First-principles data

PBEsol predicts that La3ZnSn2 (P4/mmm) (remark: without LO-TO splitting) has a highest Γ-point phonon frequency of 141 cm^-1. HSE06 gives L12 Pt3Fe (No. 221) (remark: not the ground state; without LO-TO splitting) a highest Γ-point phonon frequency of 189 cm^-1. CHGNet 0.3.0 (machine-learned potential) gives AlPd2Y (No. 194) (9 GPa) (remark: without LO-TO splitting) a highest Γ-point phonon frequency of 229 cm^-1. HSEsol predicts that Ta4WV (P4/mmm) (remark: without LO-TO splitting) has a highest Γ-point phonon frequency of 226 cm^-1. r2SCAN predicts that Ag2TlInI4 (P2/m) (on the lattice of Na2TlInI4) (remark: without LO-TO splitting) has a highest Γ-point phonon frequency of 81 cm^-1. MACE-MPA-0 (machine-learned potential) predicts that C49 HfSi2 (Cmcm) (at 4 GPa) (remark: without LO-TO splitting) has a highest Γ-point phonon frequency of 414 cm^-1. r2SCAN+D3(BJ) gives MoW3S4Te4 (No. 156) (-2% (0001) biaxial strain) (remark: without LO-TO splitting) a highest Γ-point phonon frequency of 430 cm^-1. r2SCAN predicts that PtHf3S7Te (No. 160) (remark: without LO-TO splitting) has a highest Γ-point phonon frequency of 342 cm^-1.